Calculated properties

[B2GP-PLYP-D3(BJ)//ωB97X-D3(BJ)] gas-phase ion-pair dissociation e⁻ + HN3 → NNN⁺ + H⁻ + e⁻, parent molecule: hydrazoic acid (remark: not checked against measurements; spin-contaminated): thermochemical threshold energy at 0 K = 14.52 eV
[CCSD(T)//ωB97X-D3(BJ)] gas-phase ion-pair formation e⁻ + Si(OH)(OtBu) → Si(OH)⁺ + OtBu⁻ + e⁻ (remark: not checked against measurements): thermochemical threshold energy at 0 K = 9.67 eV
[CCSD(T)//ωB97X-D3(BJ)] gas-phase dissociative ionization e⁻ + nBuNH2 → CH3CH2CH2CH2NH⁺ (rearranged) + H + 2 e⁻, parent molecule: butylamine: thermochemical threshold energy at 0 K = 9.41 eV
[CCSD(T)//ωB97X-D3(BJ)] reaction SiF3(OSiH3)(g) + e⁻ → SiF2(OSiH3)⁻(g) + F(g) (remark: not checked against measurements): thermochemical threshold energy at 0 K = 4.88 eV
[ωB97M-V//ωB97X-D3(BJ)] Co⁺ + F⁻ ion-pair channel in gas-phase electron–CoF collisions (remark: not checked against measurements; a ground state's spin is unsure; spin-contaminated): thermochemical threshold energy at 0 K = 8.78 eV
[B2GP-PLYP-D3(BJ)//ωB97X-D3(BJ)] CF3CH2 + F⁻ channel of DEA to gaseous CH2FCF3, parent molecule: 1,1,1,2-tetrafluoroethane (remark: not checked against measurements): thermochemical threshold energy at 0 K = 1.25 eV
[r²SCAN-D4//ωB97X-D3(BJ)] gas-phase dissociative ionization e⁻ + CF3OO → CF3O⁺ (much stretched) + O + 2 e⁻, parent molecule: trifluoromethylperoxyl radical (remark: not checked against measurements; DFT may falsely share the charge between the ion's pieces): thermochemical threshold energy at 0 K = 15.42 eV
[PBE0-D3(BJ)//ωB97X-D3(BJ)] gas-phase dissociative electron attachment e⁻ + PMe3 → PMe2⁻ + CH3 (remark: not checked against measurements): thermochemical threshold energy at 0 K = 2.55 eV
[r²SCAN-D4//ωB97X-D3(BJ)] gas-phase dissociative ionization e⁻ + GeMe3Br → GeMe2Br + CH3⁺ + 2 e⁻ (remark: not checked against measurements): thermochemical threshold energy at 0 K = 13.25 eV
[PBE0-D3(BJ)//ωB97X-D3(BJ)] the gas-phase dissociative ionization e⁻ + N2 → N⁺ + N + 2 e⁻, parent molecule: nitrogen: thermochemical threshold energy at 0 K = 24.30 eV
[ωB97M-V//ωB97X-D3(BJ)] ReO2(NH2) + O⁻ channel of DEA to gaseous ReO3(NH2) (remark: not checked against measurements): thermochemical threshold energy at 0 K = 4.12 eV
[ωB97M-V//ωB97X-D3(BJ)] Ge(NCO)3⁺ + NCO⁻ channel in the electron-impact ion-pair dissociation of gas-phase Ge(NCO)4 (remark: not checked against measurements): thermochemical threshold energy at 0 K = 8.66 eV
[B2GP-PLYP-D3(BJ)//ωB97X-D3(BJ)] reaction ReI2(g) + e⁻ → ReI⁻(g) + I(g) (remark: not checked against measurements): thermochemical threshold energy at 0 K = 1.57 eV
[PBE0-D3(BJ)//ωB97X-D3(BJ)] dissociative electron ionization of gaseous Ga(allyl) to the allyl cation, a neutral gallium atom and 2 electrons (remark: not checked against measurements): thermochemical threshold energy at 0 K = 10.42 eV
[PBE0-D3(BJ)//ωB97X-D3(BJ)] the gas-phase dissociative electron attachment e⁻ + ZrF2(OH)2 → ZrF2(OH)⁻ + OH (remark: not checked against measurements): thermochemical threshold energy at 0 K = 4.69 eV
[ωB97M-V//ωB97X-D3(BJ)] gas-phase dissociative electron attachment e⁻ + Hf(MeCp)(NMe2) → Hf(NMe2) + MeCp⁻ (remark: not checked against measurements; a ground state's spin is unsure; spin-contaminated): thermochemical threshold energy at 0 K = 2.53 eV
[PBE0-D3(BJ)//ωB97X-D3(BJ)] gas-phase dissociative electron attachment e⁻ + InH2(NEt2) → InH2⁻ + NEt2 (remark: not checked against measurements): thermochemical threshold energy at 0 K = 1.19 eV
[B2GP-PLYP-D3(BJ)//ωB97X-D3(BJ)] the gas-phase dissociative electron attachment e⁻ + TeOCl2 → TeOCl⁻ + Cl (remark: not checked against measurements; a ground state's spin is unsure): thermochemical threshold energy at 0 K = 0.38 eV
[ωB97M-V//ωB97X-D3(BJ)] gas-phase dissociative ionization e⁻ + TeMe2 → TeMe⁺ + CH3 + 2 e⁻ (remark: not checked against measurements): thermochemical threshold energy at 0 K = 10.55 eV
[r²SCAN-D4//ωB97X-D3(BJ)] reaction HfS2(g) + e⁻ → HfS⁺(g) + S(g) + 2e⁻ (remark: not checked against measurements): thermochemical threshold energy at 0 K = 12.43 eV
[ωB97M-V//ωB97X-D3(BJ)] reaction OsS2(g) + e⁻ → OsS⁺(g) + S(g) + 2e⁻ (remark: not checked against measurements; a ground state's spin is unsure): thermochemical threshold energy at 0 K = 13.12 eV
[PBE0-D3(BJ)//ωB97X-D3(BJ)] reaction SnFCl2(g) + e⁻ → SnFCl⁺(g) + Cl(g) + 2e⁻ (remark: not checked against measurements): thermochemical threshold energy at 0 K = 12.12 eV
[ωB97M-V//ωB97X-D3(BJ)] gas-phase ion-pair formation e⁻ + Ga(CH2Ph)Cl2 → GaCl2⁻ + CH2Ph⁺ + e⁻ (remark: not checked against measurements): thermochemical threshold energy at 0 K = 6.71 eV
[r²SCAN-D4//ωB97X-D3(BJ)] the gas-phase dissociative electron attachment e⁻ + CoMe(CO)3 → Co(CO)3 + CH3⁻ (remark: not checked against measurements; the double hybrid and the other functionals disagree; a ground state's spin is unsure): thermochemical threshold energy at 0 K = 1.81 eV